{"compound": "a-InGaZnO₄ (low density, 5.53 g/cc)", "system": "Zn atom (bonded to 4 O at 1.92 to 1.98 Å), no defects, quench #2", "method": "LAK on r²SCAN geometries", "remark": "such values missed their lab check; a learned potential made the glass", "C_Q(⁶⁷Zn) [MHz]": -5.4}
{"compound": "restructured a-SiO₂ with F after adsorption of 0.7 HF molecules per nm²", "system": "removal of one surface atom as SiF4(g), 1.45 nm² slab cell", "method": "HSE06//r²SCAN+rVV10", "remark": "not checked against measurements; a rebuilt layer, which a real surface needn't reach; an upper bound; one patch of a glass that a learned potential made", "energy cost of removal at the easiest site found, with any ligands abstracted from the surface [eV]": 6.06}
{"compound": "homoepitaxial Ru adatom at the A step of Ru(0001) (square microfacet, Sn in every third edge site)", "method": "DFT (PBEsol)", "remark": "the same calculation in r2SCAN+rVV10 missed its lab check on barriers; the adatom is metastable, as it's lower once it enters or rearranges the surface; functionals disagree on its spin; the added element's arrangement is assumed", "upper-terrace diffusion barrier (hopping) [eV]": 0.808, "activation energy for adatom hopping along the foot of the step [eV]": 1.607, "barrier for adatom descent by rolling over the step edge, from the upper-edge site [eV]": 1.100, "EES (hopping), descent saddle relative to terrace saddle [eV]": 0.572, "energy barrier for an adatom at the upper step edge to descend by exchange with a step-edge atom [eV]": 0.451, "additional step-edge barrier for exchange descent, taken as descent saddle energy minus terrace saddle energy [eV]": -0.077}
{"compound": "a-HfO₂ (6.7 OH/nm²)", "system": "reaction O-H* + Hf(MeCp)2Me(OMe) → O-Hf(MeCp)2(OMe)* + CH4 (Hf(MeCp)2Me(OMe) = methoxo(methyl)bis(methylcyclopentadienyl)hafnium) at a full inhibitor layer of acetylacetone (enol) (bound by Hacac + OH* → C5H7O2* + H2O; 3.3 per nm²), in-plane cell area 1.19 nm²", "method": "HSE06-D3(BJ)//r²SCAN+rVV10", "remark": "not checked against measurements; a higher saddle may lie on the way; a spectator ligand has slipped on or left its metal; a surface atom is drawn up, over an unknown barrier; an unconfirmed saddle; one patch of a glass that a learned potential made", "transition-state energy relative to the separated reactants [eV]": 2.03, "activation barrier relative to the adsorbed state [eV]": 2.85, "inhibitor-induced shift in transition-state energy (inhibited minus uninhibited surface, each at its best site) [eV]": 2.70}
{"compound": "a-Al₂O₃ (7.2 OH/nm²)", "system": "reaction O-H* + WCl5 → O-WCl4* + HCl at a full inhibitor layer of aniline (bound by aniline + OH* → C6H6N* + H2O; 4.5 per nm²), 1.11 nm² supercell, gas pressure 10 Pa", "method": "transition-state theory on rev-vdW-DF2//r²SCAN+rVV10", "remark": "not checked against measurements; from a constrained structure, not a true saddle; one patch of a glass that a learned potential made; the final products' energy is unknown; the slab has a lower form; with estimated vibrations", "log10 of the net rate per site in s⁻¹ at 250 °C, ignoring competing reactions": -27.1, "log10 of the net rate per site in s⁻¹ at 400 °C, ignoring competing reactions": -21.2, "log10 of the net rate per site in s⁻¹ at 550 °C, ignoring competing reactions": -17.4}
{"compound": "Si(001)-(2×1):H surface, apart from the reacting sites", "system": "reaction AsH2* + H* → AsH* + H2(g) (elimination from an adsorbed fragment; the group's H leaves with the other site's H) at neighbouring atoms of two dimers in one row (Si-AsH2 and Si-H), in-plane supercell area 2.36 nm²", "method": "r²SCAN+rVV10", "remark": "not checked against measurements; a spin crossing wasn't calculated; its electronic state is in doubt; the saddle may be that of another motion", "activation barrier [eV]": 2.07, "ΔE‡_overall, largest rise from any state to a subsequent one, desorption step included [eV]": 2.07}